Computed values

We ran PBEsol on Cd4SSe2Te in No. 6 (remark: doubtful: the gap is so narrow that the bands may be inverted) and found that its mh* (harmonic average over directions) is 0.125 m0.
We ran vdW-DF2 on Bi4O4Cl3Br in No. 38 (+3% (001) biaxial strain, out-of-plane dimension fixed) (remark: doubtful) and found that its mh* (harmonic average over directions) is 1.869 m0.